DFT results

compound, space group, case, method, result, measured
CoP, "Pbca, #61", -, DFT (r2SCAN), heat of formation -0.42 eV/atom, "CoP (Pnma): formation enthalpy -125.6 kJ/mol (298 K, relative to white phosphorus)"
Cr2SnF8, "P2/c, #13", -, DFT (r2SCAN), magnetic moment 0.00 μ_B/atom, -
ThCr2Si2-type SrCo2Si2, -, -, DFT (PBEsol), magnetic moment 0.00 μ_B/atom, -
V5Si3, I4/mcm, (101) surface, DFT (r2SCAN), specific surface energy 2.45 J/m^2, -
Cu3Ta2O8, "P-1, #2", "neutral vacancy on the O sublattice, in the oxygen-rich limit", DFT (r2SCAN), formation energy E_f 3.07 eV, -
rhombohedral V2O3, -, -, hybrid DFT (HSE06), theoretical energy gap 1.70 eV, "V2O3 (phase not stated): band gap 0.6 eV (approximate, insulating phase below about 150 K)"
ThMn2, "P6/mmm, #191", -, r2SCAN+rVV10, ρ 8.72 g cm⁻³; cohesive energy per atom 4.29 eV/atom; electronic density of states at the Fermi level N(EF) 0.944 per eV per atom, -
HfTa2Ga4, I4/mmm, (112) surface, DFT (r2SCAN), work function Φ 4.37 eV, -